Calculated properties

When NaCuSe [P4/nmm] is calculated with DD-RSH-CAM with spin-orbit coupling, the calculated electronic band gap is 1.83 eV. We ran r2SCAN meta-GGA on Pd$_{3}$Pt [#139] and found that its magnetic moment is 0.45 Bohr magnetons per atom.